- vacancy-ordered double perovskite Cs<sub>2</sub>ZrI<sub>6</sub>, Ti<sub>Zr</sub> defect, site fraction 1/4: PET-OMat-S (machine-learned potential) energy of substitution 1.24 eV
- Al-Cu compound Al<sub>2</sub>Cu [Immm, #71], B<sub>Al</sub> defect, site fraction 1/18: PET-MAD-S 1.6 (machine-learned potential) (remark: doubtful: it relaxed to a cell whose proportions differ from the given one's by over 8%) energy of substitution 1.51 eV
- Ta2Se [P4/nmm], Nb substituting for Ta (8-fold site), 1 in 16: PBE+D3(BJ) energy of substitution -0.25 eV
- triclinic Sb2SSeTe [P-1], phosphorus at the sulfur position, 1 of 6 replaced: PW91 (remark: doubtful: it includes the strain energy of another functional's geometry) energy of substitution 1.23 eV
- ordered Sn<sub>0.75</sub>Si<sub>0.25</sub>O<sub>2</sub> [Cmmm, #65], N<sub>O</sub> defect (next to 1 Si and 2 Sn), site fraction 1/16: SevenNet-l3i5+D3(BJ) (machine-learned potential) energy of substitution 4.62 eV
- SnSi7 [P-43m], Bi substituting for Si (next to 4 Si), 1 in 28: PW91 (remark: doubtful: it includes the strain energy of another functional's geometry) energy of substitution 1.40 eV
- TaNbO5 [Pm], Zr substituting for Nb, 1 in 4: PBEsol energy of substitution 0.13 eV
- Cd2SnGeO6 [R3], Bi substituting for Ge, 1 in 4: PET-OMat-S (machine-learned potential) energy of substitution 2.49 eV
- Na2CdPb [F-43m], Ga substituting for Cd, 1 in 8: SevenNet-l3i5 (machine-learned potential) energy of substitution 0.19 eV
- NbTa3O8 [P4/mmm], Sc substituting for Nb, 1 in 4: PET-MAD-S 1.6 (machine-learned potential) energy of substitution -4.63 eV
- ordered Hf<sub>0.8</sub>Ti<sub>0.2</sub>C [C2/m, #12], Mn<sub>Hf</sub> defect (site 2 of 2), site fraction 1/12: r2SCAN (remark: doubtful) energy of substitution 3.46 eV
- Cu, Zn<sub>Cu</sub> defect, site fraction 1/27: PBE (remark: doubtful: it includes the strain energy of another functional's geometry) energy of substitution -0.13 eV
- ordered CdS<sub>0.5</sub>Se<sub>0.5</sub> [R3m, #160], Sb<sub>Se</sub> defect, site fraction 1/7: PBEsol (remark: doubtful: it includes the strain energy of another functional's geometry) energy of substitution 2.35 eV
- HfZrGe<sub>2</sub>O<sub>8</sub> [I-4, #82], Ga<sub>Ge</sub> defect (site 2 of 2), site fraction 1/4: PW91 (remark: doubtful: it includes the strain energy of another functional's geometry) energy of substitution 1.46 eV
- wurtzite BeTe, As<sub>Te</sub> defect, site fraction 1/18: PBEsol energy of substitution 1.14 eV
- SnSi<sub>5</sub>C<sub>6</sub> [P3m1, #156], B<sub>C</sub> defect (site 1 of 6), site fraction 1/18: SevenNet-l3i5 (machine-learned potential) energy of substitution 1.38 eV